At the LAK + Landauer transport level, the Σ17 (410)[001] symmetric tilt grain boundary in rock-salt HfN (remark: the same calculation in r2SCAN missed its lab check on pure metals' clean boundaries) shows a specific resistance (resistance × area) of 1.66 fΩ m², an average reflection probability R of 64.3 % and a Landauer–Büttiker conductance per unit area of 0.3881 ×10¹⁵ S/m².
According to transition-state theory on optB88-vdW//r²SCAN+rVV10 (no better than guessing on published processes), the initial uptake of tetrakis(dimethylamido)hafnium after the inhibitor diethyl sulfide (100 Pa; a layer with a one-molecule gap in each cell wherever it stays) on bare Ru(0001) as against amorphous HfO2 with 6.7 × 10¹⁴ OH/cm² (precursor gas at 10 Pa) (remark: r2SCAN+rVV10 missed its lab check on sticking probabilities; first steps on ideal surfaces, not a film's selectivity; one patch of a glass that a learned potential made; this approach missed its lab check on selectivity; uptake on Ru(0001) is rough) has an orders of magnitude by which uptake on Ru(0001) is faster than on HfO2 at 150 °C of -2.4, an orders of magnitude by which uptake on Ru(0001) is faster than on HfO2 at 250 °C of -4.0 and an orders of magnitude by which uptake on Ru(0001) is faster than on HfO2 at 350 °C of -5.0.
At the r²SCAN+rVV10 level, the reaction MoOCl3* + H2 → MoHCl3(OH)* on AlN(0001), with NH2 on three in four of the top Al atoms and NH3 on the rest, carrying the product of N-H* + MoOCl4 → N-MoOCl3* + HCl (1.00 nm² cell) (remark: the polar slab has an unscreened field; the precursor's own reaction is doubtful; the reference surface relaxed to a lower form) shows a transition-state Bader charge of the reacting Mo atom of 2.33 e and a transition-state Bader charge of the reacting O atom of -1.00 e.
According to r²SCAN+rVV10, TaCl5 adsorbed on bare TiN(100) (coverage 0.86 per nm², intact) (remark: this method missed its lab check) has an adsorption energy E_ads (negative = exothermic) of -4.63 eV.
At the r²SCAN with semicore states level, an O atom (bonded to 1 Ga and 3 Zn at 1.89 to 2.11 Å) in a-InGaZnO (In:Ga:Zn = 3:1:2) (quenched structure 6, no defects) (remark: such values missed their lab check; a learned potential made the glass) shows a C_Q(¹⁷O) of -1.92 MHz.
According to a mean-field microkinetic model on optB88-vdW//rev-vdW-DF2 (worse than guessing on published processes), thermal ALD of Ru on Ru(0001) from Ru(EtCp)2, then (CH3)3CNH2 (doses: 10 Pa for 2 s then 100 Pa for 10 s, with 5 s purges) (remark: this model missed its lab check; the model has no sink for the precursor's carbon, so any that stays limits growth; no growth of Ru, with solid C favoured; that may be false, as this functional puts deposition too far uphill) has a net per-cycle Ru growth at 100 °C of 0.00 atoms/nm², a net per-cycle Ru growth at 200 °C of 0.00 atoms/nm², a net per-cycle Ru growth at 300 °C of 0.00 atoms/nm² and a net per-cycle Ru growth at 400 °C of 0.00 atoms/nm².
At the RPBE level, MnP-type NiSi with S substituted on Ni sites at the (110) twin boundary (one impurity atom per 0.68 nm²) (remark: not checked against measurements; the fracture surfaces are metastable) shows an effect of solute on work of separation, per solute atom, Rice-Wang (positive = cohesion-enhancing, negative = embrittling), without solute rearrangement to other surface sites of -2.02 eV.
According to harmonic transition-state theory on optB88-vdW//rev-vdW-DF2, the reaction CNH2* → NH2* + C* on Rh(111) precovered with 4.0 C per nm² (1.01 nm² cell) (remark: the same calculation in rev-vdW-DF2 missed its lab check on clean surfaces' barriers; the layer rearranges into a higher form than its reference, and a lower one may exist) has a log10 of the forward rate constant in s⁻¹ at 200 °C of -8.0, a log10 of the forward rate constant in s⁻¹ at 300 °C of -4.4, a log10 of the forward rate constant in s⁻¹ at 400 °C of -1.9 and a log10 of the backward rate constant in site⁻¹ s⁻¹ at 300 °C and unit coverages of 4.5.
According to r²SCAN on HSE06 geometries, a nearest-neighbor O_i–Pt_Si pair in diamond cubic silicon (space group Fd-3m) (charge +1, spin 1/2, about Cs symmetry, nucleus: Si with 4 Si at 2.35 to 2.36 Å, 5.84 Å from the atom with the most spin, mean of 2 alike) (remark: probably depends on the cell's size) has a spin-up minus spin-down electron count in the atom's Voronoi cell of 0.022 electrons.
At the r²SCAN level, polar orthorhombic (Pca21) ZrO2 with Be on 3.12% of the cation sites and compensating vacancies on 1.56% of the O sites (stress-free, one quasi-random Zr31BeO63 cell, single domain, axis 1 the long one and 3 along the polarization as counted from fluorite) (remark: not checked against measurements) shows a C44 of 79 GPa, a C55 of 66 GPa and a C66 of 108 GPa.
At the RPBE level, HfNi2Si2 (space group I4/mmm) (remark: not checked against measurements) shows a G/A (ballistic) across (001) of 0.884 ×10¹⁵ S/m², a G/A (ballistic) across (100) of 0.671 ×10¹⁵ S/m², a G/A (ballistic) across (110) of 0.643 ×10¹⁵ S/m², a G/A (ballistic) across (101) of 0.717 ×10¹⁵ S/m², a G/A (ballistic) across (111) of 0.655 ×10¹⁵ S/m² and a mean ballistic G/A, averaged over all planes of 0.747 ×10¹⁵ S/m².
At the RPBE level, P_i in CoSi2 (cobalt disilicide) (space group Fm-3m) (remark: not checked against measurements; a host atom left its site as it relaxed) shows an E_f − E_f,min for P sites, Co-rich limit bounded by zero native defect formation energy of 1.18 eV, an E_f − E_f,min for P sites, Si-rich limit bounded by zero native defect formation energy of 1.11 eV and a defect formation energy relative to the lowest-energy P site, with chemical potentials halfway between their extremes of 0.95 eV.